## thermal (plasma-free) ALD of W on the (110) face of tungsten with each W((CH3)3CN)2(N(CH3)2)2 dose followed by a dose of H2O2, doses: 10 Pa for 2 s then 100 Pa for 10 s, with 5 s purges
a mean-field microkinetic model on RPBE//rev-vdW-DF2 (worse than guessing on published processes) results
remark: this model missed its lab check; the model has no sink for the precursor's carbon, so any that stays limits growth; saturation is unsure, as dense layers rebuild the surface; no growth of W, with solid W17O47 favoured; that may be false, as this functional puts deposition too far uphill
net W atom uptake per ALD cycle at 300 °C: 0.00 atoms/nm²
net W atom uptake per ALD cycle at 400 °C: 0.00 atoms/nm²